{"compound": "orthorhombic AuLu3O4", "space_group": "Cmcm, No. 63", "method": "r2SCAN meta-GGA", "density ρ [g cm⁻³]": 10.11, "energy above the convex hull of competing phases [meV per atom]": 124, "cohesive energy (E_coh) [eV per atom]": 6.69}